Formula	Space group	Method	Energy separation between the two highest valence bands [eV]
NiH6I2	C2/m	r2SCAN+rVV10	0.00
CsAgTeF6	P1	DFT (r2SCAN)	0.50
CsCuPo	C2/m	r2SCAN+rVV10	0.77
barium selenate	P21/c	DFT (r2SCAN)	0.00
Ag3CuS2	R-3m	r2SCAN+rVV10	0.00
Ra3PoSe2	P-3m1	r2SCAN+rVV10	0.00
K6SrBr8	Fm-3m	r2SCAN+rVV10	0.00
B17H17S2	P-1	r2SCAN+rVV10	0.01
C14H21NO2S	P1	r2SCAN+rVV10	0.18
BaSrNF	R3m	DFT (r2SCAN)	0.03
Fr2SnAs2S6	P-3m1	r2SCAN+rVV10	0.29
BaAg2TiS4	I222	DFT (r2SCAN)	1.58
Rb2HgTiS4	Fddd	r2SCAN+rVV10	0.32
Sn3As4	P-43m	r2SCAN+rVV10	0.00
BiGa2Al(BO3)4	C2	DFT (r2SCAN)	0.54
LiZn4As3	R-3m	DFT (r2SCAN)	0.00